First-principles data

Compound & Space group & Functional & Result \\
\hline
Ga$_2$AuY & Cmcm & DFT (r2SCAN) & intensity reflection coefficient at 450 nm 56 %; intensity reflection coefficient at 550 nm 56 %; intensity reflection coefficient at 633 nm 55 %; intensity reflection coefficient at 650 nm 55 % \\
AuAg$_3$Te$_2$ & Ibam & r2SCAN+rVV10 & ⟨q$_{Bader}$⟩(Ag) 0.23 e; ⟨q$_{Bader}$⟩(Au) -0.27 e; ⟨q$_{Bader}$⟩(Te) -0.22 e \\
U$_4$Li$_3$RbS$_{12}$ & Im-3 & r2SCAN shifted to the HSE06 gap & α$_{dir}$(589 nm) 0.00 per μm; ideal solar conversion efficiency of a 0.5 micron thick PV cell without phonon-assisted absorption 11.9 % \\
NiP2O7 & C2 & hybrid DFT (HSE06) & calculated E$_g$ (direct) 1.37 eV \\
Rb4PoO4 & P-1 & hybrid DFT (HSE06) & calculated E$_g$ (direct) 3.33 eV; calculated electronic band gap E$_g$ with SOC included 3.17 eV; calculated minimum vertical band gap in the presence of SOC 3.20 eV \\
TcUS$_3$ & Pnma & hybrid DFT (HSE06) & calculated E$_g$ (direct) 0.48 eV \\
RbSe$_6$ & C2/c & r2SCAN+rVV10 & E$_{form}$ -0.3 eV per atom \\
WTeCl$_9$ & P-1 & hybrid DFT (HSE06) & calculated bandgap energy 1.2 eV \\